Simulation summary

Compound, Symmetry, Case, Method, Result
Ag2AuP6Sn5, "P-3m1, No. 164", -, r2SCAN, E_f 0.05 eV atom⁻¹
Sc2Se3Zr, "P-3m1, No. 164", (10-12) facet, r2SCAN+rVV10, surface energy γ 0.41 J m-2